trigonal GeSbAsO6 (space group P312, No. 149) by r2SCAN+rVV10 => ¹²¹Sb Mössbauer quadrupole coupling 2.08 mm/s